ordered Cd0.25Zn0.25Hg0.5S0.25Te0.75 (Amm2) / rSCAN (remark: doubtful: it includes the strain energy of another functional's geometry) / mixing energy relative to CdHg3STe3 and CdZn3STe3 in the Amm2 structure 2.671 meV atom⁻¹